r²SCAN gives an interstitial Ag atom (Ag_i) in baddeleyite-type HfO2 (spin magnetic moments of 1 and 0 μB in charge states +2 and +1, respectively) (remark: such energies were too low in their lab check) a vertical emission energy if radiative (electron capture at charge +2) of 2.30 eV.